Computed values

Compound	Space group	System	Functional	Remark	Result
PbCdAs2	I-42d, tetragonal	neutral arsenic-on-cadmium antisite defect, supercell size: 32 atoms	r2SCAN	-	computed energy gap between occupied and unoccupied states 0.000 eV
(11-20) GaIn3P2Sb2 surface	R3m, rhombohedral	10.8 Å thick film	PET-MAD-S 1.6 (machine-learned potential)	-	γ_surf 0.53 J/m2
Co3Pt5	Cmmm	-	r2SCAN	-	maximum atom-resolved spin moment 2.236 Bohr magnetons
(001) Co2Mn surface	Cmcm, orthorhombic	5.8 Å thick film	PBEsol	doubtful	magnetic moment per atom 0.20 μB/atom
(100) Sn3FeLa surface	I4mm, tetragonal	7.0 Å thick film	PET-OMat-S (machine-learned potential)	-	γ_surf 0.77 J/m2
RbLiCd3O4	Cm	-	PBEsol	-	formation energy from the elements -1.24 eV per atom
Cd2PtPd3	P4/mmm, tetragonal	-	PBEsol	-	bulk elastic modulus 167 GPa
SnRuSe	P21/c, monoclinic	-	PET-OMAD-S (machine-learned potential)	-	V/N 19.8 A^3/atom